The (0 1 0) face of MnP-type nickel germanide (3.5 Å film) was studied in DFT-LDA, where its work function equals 5.02 eV.

Within rVV10, ordered Sn0.5Ge0.5F2 [P21] is found to have a calculated smallest direct gap of 4.072 eV.